First-principles data

formula; space group; system; functional; work function φ [eV]
PtAs; P63/mmc; (10-11) surface; r2SCAN meta-GGA; 5.02
orthorhombic ErFeRu(211); Imma, no. 74; -; r2SCAN+rVV10; 3.62